Calculated properties

1. tetragonal Ba₂InO₃Cl [P4/nmm]: HSE06 theoretical least direct gap 4.10 eV
2. monoclinic Ba₂SbTe [P2₁/m], no spin: r²SCAN theoretical least direct gap 0.25 eV
3. TlPd3O4 [Fm-3m]: PBE theoretical least direct gap 1.30 eV
4. triclinic K₃Bi₂Br₉ [P1]: HSE06 theoretical least direct gap 4.10 eV